According to MACE-MPA-0 (machine-learned potential), Na2SrSiO4 (space group I-42m) has an enthalpy of formation of -2.6 eV/atom.

According to HSE06, Tl2In3P3S3 (space group Pm) has an enthalpy of formation of -0.3 eV/atom.

At the HSE06 level, HfAsSb (space group P4/nmm) shows an enthalpy of formation of -0.5 eV/atom.

According to r2SCAN+D3(BJ), ordered AlP0.25As0.25Sb0.5 (space group Pmm2) has an enthalpy of formation of -0.4 eV/atom.

According to r2SCAN, La2CuSi (space group Amm2) has an enthalpy of formation of -0.5 eV/atom.

According to LDA, CuAuC8N6 (space group Cm) (remark: doubtful: it includes the strain energy of another functional's geometry) has an enthalpy of formation of 0.5 eV/atom.

At the SCAN level, Ga2AlN2Sb (space group P3m1) (remark: doubtful: it includes the strain energy of another functional's geometry) shows an enthalpy of formation of -0.5 eV/atom.

At the WC level, K4AuI2Cl (space group P2/m) (remark: doubtful: it includes the strain energy of another functional's geometry) shows an enthalpy of formation of -1.3 eV/atom.

At the r2SCAN level, inverse Heusler Fe2NiSi shows an enthalpy of formation of -0.3 eV/atom.

At the PBEsol level, GeSi5 (space group Cmc2_1) shows an enthalpy of formation of 0.1 eV/atom.

According to PBEsol, BaSr5SPo3Te2 (space group Cm) has an enthalpy of formation of -1.7 eV/atom.

At the r2SCAN level, SrLi2 (space group P6/mmm) shows an enthalpy of formation of 0.0 eV/atom.

At the LDA level, Ca2RhAuN (space group P4/mmm) shows an enthalpy of formation of -0.9 eV/atom.

According to r2SCAN, AgSbSn2 (space group P4/mmm) has an enthalpy of formation of 0.2 eV/atom.

At the LDA level, Ta2W2CN3 (space group Pm) (remark: doubtful: it includes the strain energy of another functional's geometry) shows an enthalpy of formation of -1.0 eV/atom.

At the PET-OMAD-S (machine-learned potential) level, PbGeSn2S3Se (space group Pm) shows an enthalpy of formation of -0.4 eV/atom.